{"formula": "orthorhombic In6TaVO8", "sg": "Pmm2", "xc": "r²SCAN", "remark": "doubtful: the cell and its end members may not have kept one structure", "mixing energy relative to In3VO4 and In3TaO4 in the Imm2 structure [meV per atom]": 5.446}